Calculated properties

- wurtzite GaN, complex formed by a nitrogen vacancy and a substitutional lithium impurity at the gallium site, charge 0, spin 1/2, about Cs symmetry, nucleus: Li with 3 N at 1.95 to 1.96 Å, part of the defect, 3.51 Å from the atom with the most spin: hybrid DFT (HSE06) (remark: this charge is never the stable one) smallest-magnitude principal value of the ⁷Li hyperfine tensor 1.31 MHz, A(⁷Li) principal value (middle in magnitude) -2.25 MHz, A(⁷Li) principal value (largest in magnitude) -2.25 MHz